Simulation summary

Q: What does RPBE give for BaCaSn2O6 (Imm2) (remark: doubtful: it includes the strain energy of another functional's geometry)?
A: The formation energy is -1.97 eV atom⁻¹.

Q: What does LAK give for Al₄O₄TeSe (Cmmm) (remark: doubtful: it includes the strain energy of another functional's geometry)?
A: The formation energy is -1.81 eV atom⁻¹.

Task: estimate the DFT (r2SCAN) result for LiYCu₄ (F4̄3m) (remark: doubtful: it includes the strain energy of another functional's geometry).
Answer: formation energy -0.19 eV atom⁻¹

Task: estimate the DFT (LDA) result for NbMo₃Te₈ (Pm) (remark: doubtful: it includes the strain energy of another functional's geometry).
Answer: formation energy -0.29 eV atom⁻¹

Task: estimate the PET-MAD-S 1.6 (machine-learned potential) result for ordered NaGaS₁.₅Se₀.₅ (Pm) (remark: doubtful: it relaxed to a cell whose proportions differ from the given one's by over 8%).
Answer: formation energy -0.67 eV atom⁻¹

Task: estimate the DFT (PBEsol) result for Ga4Sb3Bi (Cm) (Cm order with 46% unlike pairs).
Answer: formation energy -0.08 eV atom⁻¹

Task: estimate the DFT (PBE) result for TbMnB₄ (Pbam).
Answer: formation energy -0.64 eV atom⁻¹

Task: estimate the DFT (PBE) result for Ti₃HfCN₃ (Amm2).
Answer: formation energy -1.54 eV atom⁻¹

Task: estimate the DFT (PBEsol) result for GeSc₂Se₂Te₂ (Imm2).
Answer: formation energy -0.99 eV atom⁻¹

Q: What does PW91 give for GaAlO₃ (Cm)?
A: The formation energy is -2.42 eV atom⁻¹.

Q: What does DFT (PBE) give for TiTa (P6̄m2) (remark: doubtful: it includes the strain energy of another functional's geometry)?
A: The formation energy is 0.16 eV atom⁻¹.

Q: What does SevenNet-l3i5 (machine-learned potential) give for YGa6 (Pm-3m)?
A: The formation energy is 0.45 eV atom⁻¹.